Calculated properties

amorphous InGaZnO4 (cooled at 3 K/ps), In atom (neighbours O at 2.08, 2.12, 2.13, 2.15, 2.22 and 2.25 Å; nearest metal Ga at 2.93 Å; 6.33 Å from the defect) at an O vacancy holding one H (charge 0; as H on metal; the missing O was bonded to 1 In and 2 Ga; nearest metals Ga at 1.8 Å, Ga at 2.2 Å, In at 2.4 Å, In at 3.2 Å and In at 3.7 Å); DFT (r2SCAN) (remark: not checked against measurements; a learned potential made the glass; it may ionize in a larger cell; this method's Ga and In couplings were 30 to 70% too small in two measured radicals; the isotropic part lacks core polarization; this form is never the stable one in HSE06); A_iso(¹¹⁵In): 147 MHz; smallest-magnitude eigenvalue of the In-115 hyperfine matrix: 146 MHz; ¹¹⁵In hyperfine coupling tensor principal component (intermediate in magnitude): 146 MHz; principal value of A(¹¹⁵In) with the largest magnitude: 150 MHz